Simulation summary

N at a vacancy of Os near Os on Al's site in tetragonal Os2Al3 (space group I4/mmm, #139) (replacing one 2a Al atom) was studied in r2SCAN (remark: it's magnetic in only some functionals), where its distance from the N defect atom to the nearest Os site of the perfect lattice equals 1.29 Å.